Simulation summary

Calculations on carbon substituting for oxygen together with added hydrogen near the amorphous HfO2/amorphous InGaZnO4 interface (1.0 Å into the amorphous InGaZnO4 from interface 2) with r2SCAN (remark: one site in one model; includes a wider rearrangement of the stack; the passivant doesn't stay bonded at the defect; an unsure charge correction; not checked against measurements) yield a binding energy E_b referenced to an isolated H atom, positive for a bound state, with the defect charge unchanged at +6 of 1.29 eV, a binding energy E_b referenced to an isolated H atom, positive for a bound state, with the defect charge unchanged at +5 of 3.99 eV, an energy required to remove the H atom to a free atom, with the Fermi level at the VBM of amorphous InGaZnO4 of 4.13 eV, a binding energy of H relative to a free H atom (positive if bound), Fermi level at midgap of amorphous InGaZnO4 of 3.38 eV and a binding energy E_b referenced to an isolated H atom, positive for a bound state, for the Fermi level at the conduction band minimum of amorphous InGaZnO4 of 2.96 eV.

With PBEsol ΔSCF on r2SCAN+rVV10 geometries, we obtain for a C atom (bonded to 3 H and C; one of 2 alike) of intact adsorbed HNEt2 on bare Mo(110) (coverage 0.89 per nm²) (remark: its lab check passed, but had no case like this) a C 1s core-level binding energy (CLBE, Fermi-level reference, aligned to one measured peak) of 284.94 eV.